DFT results

* thermal ALD of molybdenum on Mo(110) with MoOCl3 as the precursor, followed by O2 and then H2, doses: 10 Pa for 2 s then 100 Pa for 10 s then 100 Pa for 10 s, with 5 s purges: a mean-field microkinetic model on r²SCAN+rVV10//rev-vdW-DF2 (worse than guessing on published processes) (remark: this model missed its lab check; saturation is unsure, as dense layers rebuild the surface; no growth of Mo, with solid MoO2 favoured; that may be false, as this functional puts deposition too far uphill) net Mo gain per ALD cycle at a substrate temperature of 100 °C 0.00 atoms/nm², net Mo gain per ALD cycle at a substrate temperature of 200 °C 0.00 atoms/nm², net Mo gain per ALD cycle at a substrate temperature of 300 °C 0.00 atoms/nm², net Mo gain per ALD cycle at a substrate temperature of 400 °C 0.00 atoms/nm²